{"compound": "conversion of adsorbed C2H5 and adsorbed oxygen into adsorbed C2H4 and adsorbed OH on Rh(111)", "method": "harmonic transition-state theory on r²SCAN+rVV10//rev-vdW-DF2", "remark": "the same calculation in rev-vdW-DF2 missed its lab check on barriers; the slab's lower magnetic state isn't used", "log10 of the forward rate constant in s⁻¹ at 200 °C, per site at unit coverages": 2.8, "log10 of the forward rate constant in s⁻¹ at 300 °C, per site at unit coverages": 4.5, "log10 of the forward rate constant in s⁻¹ at 400 °C, per site at unit coverages": 5.7, "base-10 logarithm of the per-site reverse rate constant in s⁻¹ at 300 °C and unit coverages": 2.9}
{"compound": "reaction Cu(acac)2* → Cu(CH3C(O)CHC(CH2)O)(acac)* + H* on Al-terminated θ-CuAl2(001) precovered with 15.9 Al per nm²", "system": "1.83 nm² cell, acac: acetylacetonate", "method": "harmonic transition-state theory on rev-vdW-DF2", "remark": "this method missed its lab check on clean surfaces' barriers; a bond is so stretched that an adsorbate may be little more than its pieces; an adsorbed state may be short-lived; it may split as it lands; may be too fast, as any rise to the separated fragments isn't counted", "log10 k_fwd (s⁻¹) at 200 °C": 0.6, "log10 k_fwd (s⁻¹) at 300 °C": 2.6, "log10 k_fwd (s⁻¹) at 400 °C": 4.0}
{"compound": "elementary step CH3CCH* → CH2CCH* + H* at the Al/Sc-terminated (111) surface of Al3Sc", "method": "harmonic transition-state theory on optB88-vdW//rev-vdW-DF2", "remark": "the same calculation in rev-vdW-DF2 missed its lab check on barriers", "log10 k_fwd (s⁻¹) at 200 °C": 3.0, "log10 k_fwd (s⁻¹) at 300 °C": 4.6, "log10 k_fwd (s⁻¹) at 400 °C": 5.8, "base-10 logarithm of the per-site reverse rate constant in s⁻¹ at 300 °C and unit coverages": 6.6, "log10 of the reaction probability per gas-surface collision at 300 °C": 0.0}
{"compound": "the reaction PH3* → PH2* + H* on Al/Rh-terminated RhAl(110)", "method": "harmonic transition-state theory on RPBE//rev-vdW-DF2", "remark": "the saddle is mainly another motion than the bond's breaking", "log10 k_fwd (s⁻¹) at 200 °C": 9.9, "log10 k_fwd (s⁻¹) at 300 °C": 10.2, "log10 k_fwd (s⁻¹) at 400 °C": 10.4, "base-10 logarithm of the per-site reverse rate constant in s⁻¹ at 300 °C and unit coverages": 6.2, "log10 of the reaction probability per gas-surface collision at 300 °C": 0.0}
{"compound": "the reaction Mo(C6H6)(CO)2* → Mo(CO)2* + C6H6* on Mo(110)", "method": "harmonic transition-state theory on r²SCAN+rVV10//rev-vdW-DF2", "remark": "the same calculation in rev-vdW-DF2 missed its lab check on barriers; a much lower path may exist; DFT didn't follow the whole path", "log10 k_fwd (s⁻¹) at 200 °C": -10.4, "log10 k_fwd (s⁻¹) at 300 °C": -6.3, "log10 k_fwd (s⁻¹) at 400 °C": -3.4, "base-10 logarithm of the per-site reverse rate constant in s⁻¹ at 300 °C and unit coverages": -8.5}
{"compound": "Ru(hfac)(CO)2* → Ru(CO)2* + hfac* on the Ru(0001) surface", "system": "hfac: hexafluoroacetylacetonate", "method": "harmonic transition-state theory on r²SCAN+rVV10//rev-vdW-DF2", "remark": "the same calculation in rev-vdW-DF2 missed its lab check on barriers; the saddle has no imaginary mode on a rigid slab; the barrier may be too low, as DFT didn't follow the whole path", "log10 k_fwd (s⁻¹) at 200 °C": 6.1, "log10 k_fwd (s⁻¹) at 300 °C": 7.4, "log10 k_fwd (s⁻¹) at 400 °C": 8.2, "base-10 logarithm of the per-site reverse rate constant in s⁻¹ at 300 °C and unit coverages": 7.1}
{"compound": "SiF3N(CH3)2 dissociation into N(CH3)2 and SiF3 on the Ni-terminated (100) surface of δ-Ni2Si (lattice axes b < a < c)", "method": "harmonic transition-state theory on optB88-vdW//rev-vdW-DF2", "remark": "the same calculation in rev-vdW-DF2 missed its lab check on barriers; DFT didn't follow the whole path", "log10 k_fwd (s⁻¹) at 200 °C": 2.3, "log10 k_fwd (s⁻¹) at 300 °C": 4.1, "log10 k_fwd (s⁻¹) at 400 °C": 5.3, "base-10 logarithm of the per-site reverse rate constant in s⁻¹ at 300 °C and unit coverages": 3.2, "log10 of the reaction probability per gas-surface collision at 300 °C": -4.2}
{"compound": "the reaction SiClI2* → SiClI* + I* on Si-terminated tetragonal MoSi2(112)", "method": "harmonic transition-state theory on r²SCAN+rVV10//rev-vdW-DF2", "remark": "the same calculation in rev-vdW-DF2 missed its lab check on barriers", "log10 k_fwd (s⁻¹) at 200 °C": 11.8, "log10 k_fwd (s⁻¹) at 300 °C": 11.8, "log10 k_fwd (s⁻¹) at 400 °C": 11.9, "base-10 logarithm of the per-site reverse rate constant in s⁻¹ at 300 °C and unit coverages": 7.3}
{"compound": "elementary step MoOCl2* → MoOCl* + Cl* on β-Mo2N(001) (Mo/N termination)", "method": "harmonic transition-state theory on rev-vdW-DF2", "remark": "this method missed its lab check on barriers", "log10 k_fwd (s⁻¹) at 200 °C": 12.3, "log10 k_fwd (s⁻¹) at 300 °C": 12.4, "log10 k_fwd (s⁻¹) at 400 °C": 12.4, "base-10 logarithm of the per-site reverse rate constant in s⁻¹ at 300 °C and unit coverages": 7.5}
{"compound": "splitting of Ti(HF)NF3* into TiNF3* + HF* on the mixed nitrogen/titanium-terminated TiN(100) surface", "method": "harmonic transition-state theory on rev-vdW-DF2", "remark": "this method missed its lab check on barriers; freeing the products takes more than this barrier; a reactant or product has no intact minimum", "log10 k_fwd (s⁻¹) at 200 °C": 8.8, "log10 k_fwd (s⁻¹) at 300 °C": 9.6, "log10 k_fwd (s⁻¹) at 400 °C": 10.1}
{"compound": "conversion of adsorbed CHCCHO and adsorbed oxygen into adsorbed CHCCO and adsorbed OH on Cu(111)", "method": "harmonic transition-state theory on optB88-vdW//rev-vdW-DF2", "remark": "the same calculation in rev-vdW-DF2 missed its lab check on barriers", "log10 of the forward rate constant in s⁻¹ at 200 °C, per site at unit coverages": 4.0, "log10 of the forward rate constant in s⁻¹ at 300 °C, per site at unit coverages": 5.7, "log10 of the forward rate constant in s⁻¹ at 400 °C, per site at unit coverages": 6.9, "base-10 logarithm of the per-site reverse rate constant in s⁻¹ at 300 °C and unit coverages": 3.1}
{"compound": "surface reaction Al(iPr-amd)I2(ads) → AlI2(ads) + iPr-amd(ads) on CoAl(110) (Al/Co termination)", "system": "iPr-amd: N,N'-diisopropylacetamidinate", "method": "harmonic transition-state theory on rev-vdW-DF2", "remark": "this method missed its lab check on barriers; an adsorbate has partly split; only an estimate, as no saddle converged; further bonds break past the saddle", "log10 k_fwd (s⁻¹) at 200 °C": -25.7, "log10 k_fwd (s⁻¹) at 300 °C": -19.3, "log10 k_fwd (s⁻¹) at 400 °C": -14.7}
{"compound": "B–N bond scission of BN* to B* + N* over the Si termination of NbSi2(10-12)", "method": "harmonic transition-state theory on RPBE//rev-vdW-DF2", "remark": "the surface itself rearranges", "log10 k_fwd (s⁻¹) at 200 °C": 3.3, "log10 k_fwd (s⁻¹) at 300 °C": 5.0, "log10 k_fwd (s⁻¹) at 400 °C": 6.3, "base-10 logarithm of the per-site reverse rate constant in s⁻¹ at 300 °C and unit coverages": 4.6}
{"compound": "dissociation step *Ir(CH2CHCH)(CO)3 → *Ir(CO)3 + *CH2CHCH on the (211) facet of Ir", "method": "harmonic transition-state theory on RPBE//rev-vdW-DF2", "remark": "the barrier may be far too high, as the path may not begin at the reactant's lowest pose; only an estimate, as no saddle converged", "log10 k_fwd (s⁻¹) at 200 °C": 6.0, "log10 k_fwd (s⁻¹) at 300 °C": 7.3, "log10 k_fwd (s⁻¹) at 400 °C": 8.3, "base-10 logarithm of the per-site reverse rate constant in s⁻¹ at 300 °C and unit coverages": -7.7}
{"compound": "elementary step CH3CH* → CH2CH* + H* at the Al/Ni-terminated (110) surface of NiAl", "method": "harmonic transition-state theory on optB88-vdW//rev-vdW-DF2", "remark": "the same calculation in rev-vdW-DF2 missed its lab check on barriers", "log10 k_fwd (s⁻¹) at 200 °C": 6.7, "log10 k_fwd (s⁻¹) at 300 °C": 7.7, "log10 k_fwd (s⁻¹) at 400 °C": 8.4, "base-10 logarithm of the per-site reverse rate constant in s⁻¹ at 300 °C and unit coverages": 7.0}
{"compound": "the reaction TiCpCl3* → TiCl3* + (Cp)* on Si-terminated C54-TiSi2(111)", "method": "harmonic transition-state theory on r²SCAN+rVV10//rev-vdW-DF2", "remark": "the same calculation in rev-vdW-DF2 missed its lab check on barriers; DFT didn't follow the whole path", "log10 k_fwd (s⁻¹) at 200 °C": 1.2, "log10 k_fwd (s⁻¹) at 300 °C": 3.1, "log10 k_fwd (s⁻¹) at 400 °C": 4.4, "log10 of the reaction probability per gas-surface collision at 300 °C": -9.2}